- O vacancy with 2 N in place of 2 O beside it near the interface of amorphous HfO2 on amorphous In3GaZn2O8, 0.5 Å into the amorphous In3GaZn2O8 from interface 1: r²SCAN (remark: one site in one model; one charge is only metastable; the glass itself may hold the carrier; a nearby site is lower; a lower state of another sort isn't counted; the defect moves or rebonds away from this site; includes a wider rearrangement of the stack; the same calculation in HSE06 missed its lab check) (+3/+2) charge transition level above the VBM of amorphous In3GaZn2O8 1.56 eV
- V_O near the a-Al2O3/a-In3GaZn2O8 interface, 1.4 Å into the amorphous Al2O3 from interface 2, at a site bonded to 3 Al: HSE (remark: one site in one model; a metastable level; includes a wider rearrangement of the stack; not converged with the cell's size; this method missed its lab check) (+1/0) charge transition level above the VBM of amorphous In3GaZn2O8 2.23 eV, E_CBM(a-In3GaZn2O8) − ε(+1/0) 0.04 eV, (+1/0) charge transition level above the VBM of amorphous Al2O3 2.67 eV, E_CBM(a-Al2O3) − ε(+1/0) 2.77 eV